DFT results

| Crystal | Symmetry | Case | Method | Remark | E_b (positive if bound) [eV] |
|---|---|---|---|---|---|
| Cu | Fm-3m | Ag_Cu–F_Cu defect pair, 108-site supercell, 2.80 Å apart, on lattice sites 2.53 Å apart, sharing no host neighbours | r2SCAN meta-GGA | this method missed its lab check on indium's pairs in Cu and Ag | 0.190 |